Q: What does HSE06 (partly with r2SCAN force constants) + T-matrix and Boltzmann transport give for Fe substituting for Zn in IGZO [R3m, No. 160] (ordered configuration, +2 charge state, 4 unpaired spins, carrier scattering excluded, defect density 1e20 cm⁻³) (remark: the same calculation in r2SCAN missed its lab check on dopants that give free carriers; the defect's scattering is probably a little low; leaves out scattering by the defect's spin or reorientation; the real, disordered material conducts heat much less well)?
A: The mean defect-induced phonon scattering rate at 0.5 THz is 0.026 ns⁻¹ and the mean defect-induced phonon scattering rate at 1.5 THz is 3.1 ns⁻¹.

Task: estimate the HSE06 result for Ga_Si point defect close to the interface of amorphous SiO₂ on amorphous InGaZnO₄ (within a-SiO₂, 0.3 Å beyond interface 2, first shell of 4 O) (remark: one site in one model; involves a charge at which the stack's own anions bond to each other; this method missed its lab check; includes rebonding).
Answer: mass-weighted structural difference between the equilibrium geometries in charge states +1 and 0 7.7 amu^½ Å